DFT results

Compound & Case & Functional & Remark & E$_{vac}$ − E$_{VBM}$ [eV] \\
\hline
Ga$_{2}$S$_{3}$ & isolated sheet & HSE06@PBE & - & 7.1 \\
WSe$_{2}$ & isolated sheet & DFT-PBEsol & - & 5.1 \\
Sb$_{2}$Se$_{2}$Te & isolated sheet, both in-plane lattice constants changed by -0.8% & PBE+D3(BJ) & doubtful & 5.3 \\
BN & isolated sheet & PBE0@PBE & - & 7.0 \\
CdGeI$_{6}$ & isolated sheet & DFT-PBEsol & - & 6.1 \\
CrSBr & isolated sheet, uniaxial strain ε$_{yy}$ = -2.4%, y in-plane and ⊥ shortest lattice vector & MS2 & - & 6.4 \\
ordered HfSe$_{1.5}$S$_{0.5}$ & isolated sheet, uniaxial strain ε$_{xx}$ = -0.8%, x ∥ shortest lattice vector & PBE0@PBE & - & 6.3 \\
HfSe$_{2}$ & isolated sheet & DFT (r2SCAN) & - & 5.9 \\
Cd$_{2}$PI & isolated sheet, lattice parameters set to Cd$_{2}$AsI values & rSCAN & - & 4.7 \\
TlTeCl & isolated sheet & PBE0@PBE & - & 7.4 \\
GeS & isolated sheet & DFT (LDA) & - & 4.7 \\
Sb$_{2}$Te$_{2}$Se & isolated sheet & hybrid DFT (HSE06) & - & 5.3 \\
SnCdSe$_{2}$ & isolated sheet, uniaxial strain ε$_{xx}$ = +1.5%, x ∥ shortest lattice vector & r2SCAN+D3(BJ) & doubtful & 5.7 \\
ZrS2 & sheet, +1.5% uniaxial strain along a shortest lattice vector & hybrid DFT (HSE06) & - & 7.0 \\
BiSbSe3 & sheet, +1% biaxial strain in its plane & HSEsol & - & 6.1 \\
InSe & sheet, -1.6% uniaxial strain in its plane, at right angles to a shortest lattice vector & DFT-PBEsol & - & 6.0 \\